According to DFT-LDA, HfAuIn intermetallic (F-43m, #216) (remark: doubtful: it includes the strain energy of another functional's geometry) has a formation enthalpy of -0.4 eV/atom. According to r2SCAN meta-GGA, the barium iridium oxide Ba2IrO4 (I4/mmm, #139) ((110)-plane biaxial strain: +1%) has a lowest optical-branch frequency at the BZ center (negative for an imaginary mode) of 90.67 1/cm. According to HISS+SOC, the strontium hafnium lead oxide Sr4HfPbO8 (P2/m, #10) (applied [001]–[010] shear of +6.75%) has a computed direct gap E_g,dir of 4.309 eV, a ΔE vs. the undeformed cell of 14.93 meV per atom and a shear stress component of 4.724 GPa. At the DFT (PBEsol) level, Zr4CuZn (P4/mmm) (on the lattice of Ti4CuZn) shows a lowest optical-branch frequency at the BZ center (negative for an imaginary mode) of 74.20 1/cm. According to HSE06 hybrid DFT, In3Al4P7 (R3m) (on the lattice of In3Al4As7) has a computed direct gap E_g,dir of 1.851 eV. At the DFT-LDA level, ZrPd2Au intermetallic (I4/mmm, #139) shows a formation enthalpy of -0.8 eV/atom. According to HSE06 hybrid DFT, Ti2Ir intermetallic (I4/mmm, #139) has a bulk elastic modulus of 206 GPa. At the DFT (PBEsol) level, GaO3Sb (R3m, #160) shows an electron effective mass m* of 0.35 m_e. According to DFT (PBEsol), the gold indium telluride AuInTe4 (C2/m, #12) has a lowest optical-branch frequency at the BZ center (negative for an imaginary mode) of -41.21 1/cm. According to PBEsol+DMFT, the hafnium niobium nitride HfNb2N (P4/nmm, #129) has a highest long-lived on-site d-electron moment in the paramagnetic (PM) phase of 0.184 μB, a highest instantaneous on-site magnetic moment of the d electrons of 1.737 μB and an effective mass enhancement of 1.103. According to SCAN, the strontium magnesium gold germanide SrMgAu2Ge2 (P-3m1, #164) has a D(E) averaged from about 0.2 eV below to about 0.2 eV above E_F of 0.317 states/eV per atom. According to DFT (PBEsol), AgBr2Li4N (R-3m, #166) has a Debye temperature from elastic constants of 271.9 K. According to DFT (PBEsol), Y2Co2RhSn intermetallic (C2/m, #12) has a bulk elastic modulus of 127 GPa. According to SCAN0, Al5As2P3 (R3m, #160) ((0001)-plane biaxial strain: -2.4%) has a computed direct gap E_g,dir of 3.915 eV. According to DFT (PBEsol), La5Ag intermetallic (P4/mmm, #123) (+3% biaxial (110) strain at constant perpendicular cell length) (remark: without LO-TO splitting) has a maximum zone-center phonon frequency (no LO-TO splitting) of 97 1/cm. At the r2SCAN meta-GGA level, the titanium molybdenum nitride Ti3MoN2 (Imma, #74) shows a D(E) averaged from about 0.4 eV below to about 0.4 eV above E_F of 0.622 states/eV per atom. According to DFT (PBEsol), La2NiCuGe2 (P-6m2) has a D(E) averaged from about 0.2 eV below to about 0.2 eV above E_F of 0.657 states/eV per atom, a VRH shear modulus G of 36.59 GPa, a VRH Young's modulus of 96.68 GPa, an elastic stiffness constant C11 of 146.4 GPa, an elastic stiffness constant C12 of 82.53 GPa and an elastic stiffness constant C13 of 62.01 GPa. At the HSE06 hybrid DFT level, the hafnium chromium nitride Hf2CrN (Immm, #71) (remark: doubtful: it relaxed to a cell whose proportions differ from the given one's by over 8%) shows a lowest optical-branch frequency at the BZ center (negative for an imaginary mode) of 122.6 1/cm. According to HSE06 hybrid DFT, the yttrium scandium gallium nitride YSc2GaN4 (Pmm2, #25) (keeping the YIn2GaN4 lattice) has a lowest optical-branch frequency at the BZ center (negative for an imaginary mode) of 121.8 1/cm. According to r2SCAN meta-GGA, the strontium magnesium oxide SrMgO2 (P4/nmm, #129) has a V/N of 14 Å³ per atom. At the r2SCAN+D3(BJ) level, Cu2Ga2S3Te (P3m1, #156) shows a V/N of 21 Å³ per atom. At the optB88-vdW level, Hf4NiSi (I422) shows a formation enthalpy of -0.5 eV/atom. According to GLLB-SC, BaSiO3 (barium metasilicate) (R-3m, #166) ((11-20)-plane biaxial strain: +2.4%) has a computed energy gap of 6.3 eV. At the DFT-LDA level, CdAlPSe (R3m) (on the lattice of ZnAlPSe) (remark: without LO-TO splitting) shows a maximum zone-center phonon frequency (no LO-TO splitting) of 480 1/cm.